Simulation summary

TaTiBa₂O₆ (space group P4/mmm, no. 123), -1% biaxial strain in the (100) plane by PBE → average DOS within approximately ±0.2 eV of the Fermi level 0.227 states/eV per atom, strain energy per atom 3.020 meV atom⁻¹, avg. in-plane stress (+ = tension) -3.549 GPa